Calculated properties

| crystal | space group | system | method | remark | elastic strain energy [meV/atom] |
|---|---|---|---|---|---|
| ZrTi3NbN5 | I4mm | -1.2% biaxial strain in the (001) plane | rev-vdW-DF2 | doubtful | 6.550 |